Calculated properties

Crystal, Symmetry, System, Functional, Remark, Result
SSe3Ti2, Pm, +3% axial strain along [100] at fixed cross-section, HSE06+D3(BJ), -, theoretical band gap 0.00 eV
Mg4S2SeTe, Amm2, -, PBEsol, -, min. optical phonon freq. at Γ (imag. as negative) 45.93 cm^-1; ε∞ (isotropic average) 4.771; directionally averaged long-wavelength refractive index 2.184
Ge4Sn, Imma, -, HSE06, -, average volume per atom 25.2 Å^3/atom
Pt3Y2Zn, R-3m, -, N12, -, enthalpy of formation -0.97 eV/atom
V2Tl, I4/mmm, -, HSE06, -, enthalpy of formation 0.20 eV/atom
AgBaMg, P4/nmm, -, HSE06, -, average volume per atom 32.9 Å^3/atom
AsLaO6Pt, P312, -, HSE06, -, min. optical phonon freq. at Γ (imag. as negative) 117.0 cm^-1
NiCu2Al4, I4/mmm, -, PBEsol, without LO-TO splitting, highest phonon wavenumber at q = 0 (without LO–TO splitting) 385 cm^-1